First-principles data

- HfZrVN₃(112̄0) slab [P3m1], film thickness 4.7 Å: DFT (PBE) (remark: doubtful) density of states within about 0.2 eV of the Fermi energy 0.611 states/eV per atom
- β-LiAg(110) slab [Pm3̄m], film thickness 4.4 Å: DFT (PBEsol) density of states within about 0.2 eV of the Fermi energy 0.313 states/eV per atom
- Li₄RhH₄(001) slab [I4/m], film thickness 4.0 Å: revPBE density of states within about 0.2 eV of the Fermi energy 0.237 states/eV per atom
- platinum diantimonide(101̄0) slab [P3̄m1], film thickness 13.8 Å: DFT (r2SCAN) density of states within about 0.2 eV of the Fermi energy 0.447 states/eV per atom
- HfVSi [P4/nmm], (100) surface, 7.2 Å film: DFT (r2SCAN) density of states within about 0.2 eV of the Fermi energy 0.807 states/eV per atom
- zirconium ditelluride [P3̄m1], sheet, number of layers: 2: DFT (LDA) density of states within about 0.2 eV of the Fermi energy 0.322 states/eV per atom
- TiSe [Pnma]: DFT (LDA) density of states within about 0.2 eV of the Fermi energy 0.556 states/eV per atom
- WRu₃(0001) slab [P6₃/mmc], film thickness 8.6 Å: DFT (PBEsol) density of states within about 0.2 eV of the Fermi energy 1.022 states/eV per atom
- Ta5NbN6 [P-62m], (10-10) surface, 4.5 Å film: DFT (PBE) density of states within about 0.2 eV of the Fermi energy 0.907 states/eV per atom
- InPb₄Te₅(100) slab [I4/mmm], film thickness 6.8 Å: AM05 (remark: doubtful) density of states within about 0.2 eV of the Fermi energy 0.269 states/eV per atom
- MnVO4 [Cmmm], (100) surface, 9.4 Å film: DFT (PBEsol) density of states within about 0.2 eV of the Fermi energy 0.329 states/eV per atom, degree of spin polarisation around E_F 14.75 %, maximum local spin moment 2.712 μB
- GaSb [I-4m2], (100) surface, 8.3 Å film: DFT (PBE) density of states within about 0.2 eV of the Fermi energy 0.382 states/eV per atom
- copper indium oxide [P3m1]: DFT (PBE) density of states within about 0.2 eV of the Fermi energy 0.448 states/eV per atom, average v_F 1.865 10⁵ m/s
- 4H-gold(0001) slab [P6₃/mmc], film thickness 4.8 Å: RPBE (remark: doubtful) density of states within about 0.2 eV of the Fermi energy 0.304 states/eV per atom
- L21 MnAu₂Al(110) slab, film thickness 9.0 Å: RPBE density of states within about 0.2 eV of the Fermi energy 0.462 states/eV per atom, degree of spin polarisation around E_F -28.87 %, maximum local spin moment 4.057 μB
- TiNbO₄(010) slab [Cmmm], film thickness 10.2 Å: WC density of states within about 0.2 eV of the Fermi energy 0.586 states/eV per atom
- SnGe2 [P-3m1], (10-11) surface, 10.5 Å film, hydrogen-capped: AM05 density of states within about 0.2 eV of the Fermi energy 0.040 states/eV per atom
- SnSi₂CGe₂(010) slab [Cm], film thickness 5.5 Å: r2SCAN+D3(BJ) density of states within about 0.2 eV of the Fermi energy 0.303 states/eV per atom
- ZrNbN2 [P-6m2], (11-20) surface, 9.2 Å film: DFT (LDA) density of states within about 0.2 eV of the Fermi energy 0.579 states/eV per atom
- PtSeTe(112̄0) slab [P3m1], film thickness 9.8 Å: DFT (PBE) density of states within about 0.2 eV of the Fermi energy 0.381 states/eV per atom
- Sn₂CGe [R3m]: DFT (LDA) density of states within about 0.2 eV of the Fermi energy 0.185 states/eV per atom
- barium monosilicide [Cmcm]: DFT (PBEsol) density of states within about 0.2 eV of the Fermi energy 0.360 states/eV per atom
- PdTe2 [P-3m1], (10-10) surface, 14.2 Å film: DFT (LDA) density of states within about 0.2 eV of the Fermi energy 0.389 states/eV per atom
- hcp cadmium(0001) slab, film thickness 16.9 Å: DFT (PBEsol) density of states within about 0.2 eV of the Fermi energy 0.237 states/eV per atom